First-principles data

CoPt<sub>2</sub>Ni<sub>3</sub>Si<sub>6</sub> in P4mm was studied in DFT-PBEsol, where its theoretical E<sub>gap</sub> equals 0.00 eV.

Ni<sub>5</sub>In<sub>3</sub> in Cmmm (+1.6% biaxial strain in the (010) plane) was studied in HSEsol, where its theoretical E<sub>gap</sub> equals 0.00 eV.

InMnGaF<sub>6</sub> in P312 was studied in B3LYP, where its theoretical E<sub>gap</sub> equals 4.52 eV.

Within DFT-r2SCAN, Hf<sub>2</sub>Ni<sub>4</sub>ZnGa in P-3m1 (+1.6% uniaxial strain along [1-100]) is found to have a theoretical E<sub>gap</sub> of 0.00 eV.